First-principles data

[r2SCAN+rVV10] IrCo2Al (P4/mmm), (110) surface, 9.2 Å film: density of electronic states g(E) within roughly 0.2 eV on either side of the Fermi level = 0.582 states/eV per atom, near-EF spin polarization = -42.19 %, maximum atom-resolved spin moment = 1.832 μ_B